DFT results

With optB88-vdW, we obtain for ordered Sr0.5Ca0.5YAu2Zn2 (space group C2/m, #12) (remark: doubtful: it includes the strain energy of another functional's geometry) an energy of mixing ΔE_mix (reference states: SrYAu2Zn2 and CaYAu2Zn2, both in space group P-3m1) of 5.309 meV/atom.